Calculated properties

Q: What does DFT (r2SCAN) give for diffusion of the F interstitial or interstitialcy along the Σ3 (111)[1-10] symmetric tilt grain boundary in rock-salt TiN (remark: not checked against measurements)?
A: The defect segregation energy, E_seg, from the TiN bulk to the boundary (negative for attraction) is -2.20 eV.